First-principles data

cubic BN, Sb substitutional on B (Sb(B)), defect charge +1, spin magnetic moment 1 μB by r2SCAN -> nearest-neighbor Sb–N distance (3 N atoms) 1.91 Å, force constant k of the Sb–N stretch (3 nearest N atoms) 25.4 eV/Å², Sb–N distance (4th nearest N atom) 1.93 Å, spring constant along the line from antimony to the 4th closest nitrogen atom 25.7 eV/Å²